{"compound": "monoclinic HfO2", "space_group": "P21/c", "system": "interstitial Hf, net spin 0 μB at charge +4 and 1 μB at charge +3", "method": "DD-r2SCAN", "remark": "an unsure charge correction; such values missed their lab check", "reorganisation energy λ for q = +4, starting at the q = +3 equilibrium geometry [eV]": 0.88, "HR factor, q = +4, starting at the q = +3 geometry": 20, "effective phonon energy ħΩ in charge state +4, along the +4/+3 configuration coordinate [meV]": 37, "reorganisation energy λ for q = +3, starting at the q = +4 equilibrium geometry [eV]": 0.89, "HR factor, q = +3, starting at the q = +4 geometry": 20, "effective phonon energy ħΩ in charge state +3, along the +4/+3 configuration coordinate [meV]": 37}
{"compound": "β-Si₃N₄", "system": "P on the Si site neighboring the H interstitial, overall spin moment 0 μB when the defect charge is 0, 1 μB when it is -1", "method": "DD-r2SCAN", "remark": "it has rearranged away from the named sites; one charge is never the lowest (negative U); such values missed their lab check", "reorganisation energy λ for q = 0, starting at the q = -1 equilibrium geometry [eV]": 2.16, "HR factor, q = 0, starting at the q = -1 geometry": 31, "effective phonon energy ħΩ in charge state 0, along the 0/-1 configuration coordinate [meV]": 66, "reorganisation energy λ for q = -1, starting at the q = 0 equilibrium geometry [eV]": 1.85, "HR factor, q = -1, starting at the q = 0 geometry": 46, "effective phonon energy ħΩ in charge state -1, along the 0/-1 configuration coordinate [meV]": 37}